Simulation summary

With r2SCAN, we obtain for a (320) slab of BeZn2Si3As6 (Pna2_1) a surface formation energy of 0.72 J/m².
With r2SCAN, we obtain for the (0001) surface of Co2PdO4 (P-3m1) a work function Φ of 7.78 eV.
With the study of a defect (r2SCAN+rVV10, against HSE06's band edges), we obtain for the H_i defect in ZnAl2GeAs4 (I-4) a mid-gap defect formation energy in the most favourable chemical-potential limit of 1.71 eV.
With r2SCANh, we obtain for Li12Ge2S5 (R-3m) a cell volume per atom of 15.9 A^3/atom.
Calculations on MoGaGe (P3_212) with r2SCAN yield a cell volume per atom of 15.0 A^3/atom.
Calculations on BeThN2 (Pna2_1) with r2SCANh yield a net spin moment of 0.00 Bohr magnetons per atom.
With r2SCAN, we obtain for SrCuIn (Pnma) a cell volume per atom of 24.6 A^3/atom.
With r2SCAN, we obtain for a (120) slab of orthorhombic DyAlO3 a surface formation energy of 1.87 J/m².